At the DFT-r2SCAN level, La6CuGa5 [Cmmm] shows an absorption cross section per particle volume (C_abs/V) for a small sphere immersed in water, 400 to 700 nm of 17 μm²/μm³ and an absorption cross section per particle volume (C_abs/V) for a small sphere immersed in water, 700 to 1350 nm of 3.9 μm²/μm³.